DFT results

VRh3 in Pm-3m, (100) surface, ending in 2 Rh over VRh by r²SCAN -> work function φ 4.59 eV
HfCr2 in Fd-3m, (100) surface, ending in Hf over 2 Cr by r²SCAN -> work function φ 3.71 eV
AlIn3Sc4 in P4/mmm, tetragonal, (0 0 1) slab, In-terminated, with Sc, In, Sc and In beneath by r²SCAN -> work function φ 4.12 eV
Nb7La8O22 in Ccc2, orthorhombic, (1 1 0) slab, O-terminated, with NbO beneath by r²SCAN -> work function φ 2.04 eV
Sc2CuAu3 in P4mm, (100) surface, ending in half a plane of ScCuAu over ScAu2 by r²SCAN -> work function φ 3.60 eV
DyNi2Ge2 in I4/mmm, (103) surface, ending in Ni over Ge by r²SCAN -> work function φ 4.24 eV
ZnAuPd2Sc4 in R-3m, rhombohedral, (10-11) slab, Sc-terminated, with Zn beneath by r²SCAN -> work function φ 3.34 eV
Nb5TiC4 in C2/m, monoclinic, (0 0 1) slab, Nb-terminated, with Nb and C beneath by r²SCAN -> work function φ 3.65 eV
Pd4La2P3 in I-4m2, tetragonal, (1 1 4) slab, Pd-terminated, with P beneath by r²SCAN -> work function φ 3.78 eV
WC-type ZrSe in P-6m2, hexagonal, (10-10) slab, Zr-terminated, with Se beneath by r²SCAN -> work function φ 4.23 eV
AlPdTi in P63/mmc, hexagonal, (10-10) slab, PdAl-terminated, with 2 Ti beneath by r²SCAN -> work function φ 4.85 eV
Ga4RhNi3Y2 in P-4m2, tetragonal, (1 0 0) slab, YNi2Ga2-terminated, with YNiRhGa2 beneath by r²SCAN -> work function φ 4.07 eV